Computed values

1. double perovskite Ba2YSbO6 in Fm-3m, no. 225: AFQMC on cohesion (against r²SCAN) correction by AFQMC to the cohesive energy 0.02 eV per atom
2. Na2O2 in P-62m, no. 189: AFQMC on cohesion (with the RPA's size correction) cohesive energy by AFQMC 3.16 eV per atom, share of the cohesive energy that comes from correlation 53 %
3. Hf3Si2 in P4/mbm, no. 127: revTPSS volume 17.6 Å³ per atom
4. CaYAlO4 in I4mm: HSE bulk modulus in HSE06 179 GPa, shear modulus in HSE06 116 GPa, Young's modulus in HSE06 286 GPa
5. Fe7Al12(0 1 1) surface in P-1, no. 2: r²SCAN surface energy 1.79 J/m²
6. SnB4O7 in Pmn21, no. 31: r²SCAN volume 8.5 Å³ per atom
7. Dy3CrS6 in Pnnm, no. 58: PBEsol+DMFT at 600 K with a fixed double counting (remark: 4f levels left out) magnetic ions' share of the states at the poorer edge of the gap by DMFT, taken as 0 if there is no gap or a wide band sets it 21 %
8. K3SiTe3 in C2/m, no. 12: diffusion Monte Carlo on cohesion (with LDA's fixed nodes, against r²SCAN) correction by diffusion Monte Carlo to the cohesive energy 0.07 eV per atom
9. AgAu7Al2 in I4/mmm, (112) surface: r²SCAN surface energy 0.88 J/m²
10. FeCo4(3 1 0) surface in I4/m, no. 87: r²SCAN work function 4.82 eV
11. Gd4SnSe3 in R-3m, no. 166: HSE formation energy -1.64 eV per atom
12. ErCrTeO6 in P-31c, no. 163: HSE volume 12.0 Å³ per atom